First-principles data

Formula; Space group; System; Theory; Remark; Specific surface energy [J/m2]
CoPd8; I4/mmm; (110) surface; r²SCAN; -; 1.68
Ca3Ni2Ga9(010) surface; Immm; spin-unpolarized; r²SCAN; -; 0.94
BiAl2Se4(211) surface; P4/nnc; -; r²SCAN; -; 0.35
MnFe2Sn3(010) surface; Cmmm; -; r²SCAN; -; 1.03
6H-perovskite Ba3MgSb2O9(11-20) surface; -; -; r²SCAN+rVV10; -; 1.25
B2 YPd(211) surface; -; -; r²SCAN; -; 1.18
Cs2Pb2Te3; C2/c; (11-1) surface; r²SCAN+rVV10; -; 0.24
CaSb2S2F4(101) surface; I4/mmm; -; r²SCAN; perhaps lowered by a distortion; 0.30
SnNbO4(001) surface; Cm; -; r²SCAN; -; 0.71
Hg8Cd3RuTe12(301) surface; P1; -; r²SCAN+rVV10; -; 0.35
Zr5TiN6(131) surface; C2/m; -; r²SCAN; -; 1.53
Na3Au2Pb(010) surface; Fmm2; -; r²SCAN; -; 0.35
SrCu2Ge2(112) surface; I4/mmm; -; r²SCAN; -; 0.95
La2CdSe4(210) surface; Fd-3m; -; r²SCAN+rVV10; -; 0.62
Zn2BeO3(010) surface; Cc; -; r²SCAN+rVV10; -; 1.41
ZrCd7Sb16; C2; (13-2) surface; r²SCAN; -; 0.32